Computed values

amorphous In-Ga-O with In:Ga = 2:1, In atom (bonded to 6 O; 2.43 Å from the defect) at interstitial H (charge +1; as a hydroxyl; nearest metals In at 2.4 Å, In at 2.4 Å, In at 2.7 Å, Ga at 2.7 Å and Ga at 2.9 Å)
functional: HSE06 on r2SCAN geometries
remark: such values missed their lab check, which had only other elements; a learned potential made the glass
QCC C_Q for In-115: 252 MHz

amorphous In-Ga-Zn oxide (In:Ga:Zn = 5:1:3), In atom (bonded to 6 O; 3.69 Å from the defect) at an O vacancy (charge +2; the missing O was bonded to 3 In and 1 Zn; nearest metals Zn at 2.2 Å, In at 2.4 Å, In at 2.5 Å, In at 2.6 Å and In at 3.0 Å)
functional: HSE06 on r2SCAN geometries
remark: such values missed their lab check, which had only other elements; a learned potential made the glass
QCC C_Q for In-115: -142 MHz

amorphous oxide with a metal composition of In:Ga:Zn = 3:1:2, In atom (bonded to 5 O; to 6 O without the defect; 3.19 Å from the defect) at an O vacancy holding two H (charge +2; as one H on metal and a hydroxyl; the missing O was bonded to 4 In; nearest metals In at 2.1 Å, In at 2.3 Å, In at 2.3 Å, In at 2.6 Å and Ga at 3.5 Å)
functional: HSE06 on r2SCAN geometries
remark: such values missed their lab check, which had only other elements; a learned potential made the glass
QCC C_Q for In-115: 74 MHz

amorphous In-Ga-O with In:Ga = 1:1, In atom (bonded to 5 O; 3.74 Å from the defect) at an O vacancy (charge +2; the missing O was bonded to 2 In and 1 Ga; nearest metals In at 2.3 Å, In at 2.4 Å, Ga at 3.3 Å, In at 3.4 Å and In at 3.6 Å)
functional: r2SCAN
remark: such values missed their lab check, which had only other elements; a learned potential made the glass
QCC C_Q for In-115: 133 MHz
asymmetry parameter η of the electric field gradient tensor: 0.87

amorphous oxide with a metal composition of In:Ga:Zn = 2:1:3, In atom (bonded to 5 O at 2.09 to 2.22 Å), defect-free, quenched sample 3
functional: r2SCAN
remark: such values missed their lab check, which had only other elements; a learned potential made the glass
QCC C_Q for In-115: 69 MHz
asymmetry parameter η of the electric field gradient tensor: 0.24

amorphous oxide with a metal composition of In:Ga:Zn = 10:1:1, In atom (with a share of the trapped electrons; neighbours O at 2.05, 2.23, 2.28, 2.41 and 2.53 Å; nearest metal In at 2.75 Å; 2.81 Å from the defect) at an O vacancy holding one H (charge -1; as H on metal; the missing O was bonded to 4 In; nearest metals In at 2.0 Å, In at 2.4 Å, Zn at 2.6 Å, In at 2.8 Å and In at 2.8 Å)
functional: r2SCAN
remark: such values missed their lab check, which had only other elements; a learned potential made the glass; it may ionize in a larger cell; metals trap two of the electrons, and in HSE06 such forms are almost never as stable as charge +1; includes a lasting rearrangement of the glass
QCC C_Q for In-115: -423 MHz
asymmetry parameter η of the electric field gradient tensor: 0.22

amorphous In-Zn oxide (In:Zn = 1:3), In atom (bonded to 5 O; 3.97 Å from the defect) at interstitial H (charge -1; as H on metal; nearest metals Zn at 1.6 Å, Zn at 1.7 Å, In at 3.0 Å, Zn at 3.0 Å and In at 3.1 Å)
functional: r2SCAN
remark: such values missed their lab check, which had only other elements; a learned potential made the glass; the structure isn't a minimum in HSE06; usually not the lowest form at this charge
QCC C_Q for In-115: 104 MHz
asymmetry parameter η of the electric field gradient tensor: 0.72

amorphous oxide with a metal composition of In:Ga:Zn = 4:1:1, In atom (bonded to 6 O at 2.05 to 2.57 Å), defect-free, quenched sample 5
functional: HSE06 on r2SCAN geometries
remark: such values missed their lab check, which had only other elements; a learned potential made the glass; the sign means little, as η is near 1
QCC C_Q for In-115: -232 MHz

amorphous In2O3, In atom (bonded to 4 O at 2.03 to 2.11 Å), defect-free, quenched sample 7
functional: r2SCAN
remark: such values missed their lab check, which had only other elements; a learned potential made the glass
QCC C_Q for In-115: -280 MHz
asymmetry parameter η of the electric field gradient tensor: 0.79

amorphous oxide with a metal composition of In:Ga:Zn = 3:2:1, In atom (bonded to 6 O at 2.13 to 2.42 Å), defect-free, quenched sample 6
functional: r2SCAN
remark: such values missed their lab check, which had only other elements; a learned potential made the glass
QCC C_Q for In-115: -107 MHz
asymmetry parameter η of the electric field gradient tensor: 0.71

amorphous In-Zn oxide (In:Zn = 5:1), In atom (bonded to 5 O; to 4 O without the defect; 2.67 Å from the defect) at interstitial H (charge -1; as a hydroxyl; nearest metals Zn at 2.5 Å, In at 2.6 Å, In at 2.6 Å, In at 2.7 Å and In at 3.1 Å)
functional: HSE06 on r2SCAN geometries
remark: such values missed their lab check, which had only other elements; a learned potential made the glass; it may ionize in a larger cell; metals trap two of the electrons, and in HSE06 such forms are almost never as stable as charge +1; includes a lasting rearrangement of the glass
QCC C_Q for In-115: -200 MHz

amorphous In-Ga-O with In:Ga = 1:2, In atom (bonded to 5 O; 3.80 Å from the defect) at interstitial H (charge -1; as H on metal; nearest metals Ga at 1.5 Å, Ga at 2.8 Å, Ga at 3.0 Å, Ga at 3.3 Å and In at 3.4 Å)
functional: LAK on r2SCAN geometries
remark: such values missed their lab check, which had only other elements; a learned potential made the glass; usually not the lowest form at this charge
QCC C_Q for In-115: -239 MHz

amorphous In-Ga-Zn oxide (In:Ga:Zn = 1:4:1), In atom (bonded to 5 O at 2.01 to 2.19 Å), defect-free, quenched sample 3
functional: HSE06 on r2SCAN geometries
remark: such values missed their lab check, which had only other elements; a learned potential made the glass
QCC C_Q for In-115: 298 MHz

amorphous oxide with a metal composition of In:Ga:Zn = 1:1:4, In atom (bonded to 5 O; 2.99 Å from the defect) at an O vacancy (charge 0; the missing O was bonded to 1 In and 2 Zn; nearest metals Zn at 1.6 Å, Zn at 1.7 Å, In at 1.8 Å, Zn at 2.8 Å and In at 3.0 Å)
functional: LAK on r2SCAN geometries
remark: such values missed their lab check, which had only other elements; a learned potential made the glass
QCC C_Q for In-115: 194 MHz

amorphous In-Ga-O with In:Ga = 3:1, In atom (bonded to 5 O; 3.80 Å from the defect) at interstitial H (charge +1; as a hydroxyl; nearest metals In at 2.5 Å, In at 2.7 Å, In at 2.9 Å, In at 3.0 Å and In at 3.1 Å)
functional: r2SCAN
remark: such values missed their lab check, which had only other elements; a learned potential made the glass
QCC C_Q for In-115: -248 MHz
asymmetry parameter η of the electric field gradient tensor: 0.74

amorphous oxide with a metal composition of In:Ga:Zn = 2:1:2, In atom (bonded to 5 O; to 6 O without the defect; 2.25 Å from the defect) at an O vacancy holding two H (charge +2; as one H on metal and a hydroxyl; the missing O was bonded to 3 In and 1 Zn; nearest metals Zn at 1.9 Å, In at 2.1 Å, In at 2.2 Å, Ga at 3.7 Å and In at 3.8 Å)
functional: HSE06 on r2SCAN geometries
remark: such values missed their lab check, which had only other elements; a learned potential made the glass
QCC C_Q for In-115: 205 MHz